Mg-decorated Σ3 (111)[1-10] STGB of BCC W, on W sites, solute coverage 1.44 atoms/nm²
functional: r2SCAN meta-GGA
minimum Mg-W distance: 2.91 Å
Bader-analysis charge state of the magnesium solute (negative = electrons gained): 1.58 e
change in grain boundary normal expansion with respect to the clean boundary: 0.01 Å